Simulation summary

According to r²SCAN, TaW3 intermetallic [C2/m, monoclinic] has an atomic volume of 16.3 Å^3/atom. According to r²SCAN, Zr4Co7Sn4 intermetallic [P-43m, cubic] has an atomic volume of 16.1 Å^3/atom.